First-principles data

formula  case  functional  remark  theoretical Δ(EC − EV) on doping for the host-like band edges [eV]
GaAs:Ca (F-43m, N_Ca = 3.4×10²⁰ cm⁻³, 1.56% of Ga sites)  non-SOC calculation, ordered array of neutral impurities, host at its undoped r2SCAN lattice constants  LAK on r²SCAN geometries  the same calculation in HSE06 missed its lab check  -0.027
F-43m BP with [C_P] = 1.3×10²¹ cm⁻³ (3.12% of P sites)  non-SOC calculation, ordered array of neutral impurities, host at its undoped r2SCAN lattice constants  HSE06 on r²SCAN geometries  this method missed its lab check  -0.046